r2SCAN meta-GGA predicts that CaLa15Y4 (P4/mmm) has a states at the Fermi level of 0.72 per eV per atom.
r2SCAN meta-GGA gives Au6In (R-3) a states at the Fermi level of 0.31 per eV per atom.
r2SCAN meta-GGA gives Rb₁₀Au₄S (R3̄m) a states at the Fermi level of 0.59 per eV per atom.
r2SCAN meta-GGA predicts that YCm₅N₆ (C2/m) has a states at the Fermi level of 0.083 per eV per atom.
r2SCAN meta-GGA gives LaMgPt (Pnma) a states at the Fermi level of 0.64 per eV per atom.
r2SCAN meta-GGA gives NiRh2Sn4 (R-3m) a states at the Fermi level of 0.42 per eV per atom.
r2SCAN meta-GGA predicts that EuAg₃P₂S₈ (C2/c) has a states at the Fermi level of 0.54 per eV per atom.
r2SCAN meta-GGA gives Zr₂MoPd (P4/mmm) a states at the Fermi level of 0.61 per eV per atom.
r2SCAN meta-GGA predicts that Ba2Ni2Cu (Immm) has a states at the Fermi level of 0.42 per eV per atom.
r2SCAN meta-GGA gives La₃RhSn (Pnma) a states at the Fermi level of 0.74 per eV per atom.
r2SCAN meta-GGA gives Hf2Zr3TaN6 (C2/m) a states at the Fermi level of 0.36 per eV per atom.
r2SCAN meta-GGA predicts that Mn2Pd9In (P4/mmm) has a states at the Fermi level of 0.73 per eV per atom.
r2SCAN meta-GGA gives SrYAu₂Ga₂ (P3̄m1) a states at the Fermi level of 0.47 per eV per atom.
r2SCAN meta-GGA gives TaCoB₂ (Pnma) a states at the Fermi level of 0.33 per eV per atom.
r2SCAN meta-GGA gives Hf₃Zr₃PtBi₂ (P6̄2m) a states at the Fermi level of 0.56 per eV per atom.
r2SCAN meta-GGA gives Ba₂Ru₄Ge₃As (Amm2) a states at the Fermi level of 0.52 per eV per atom.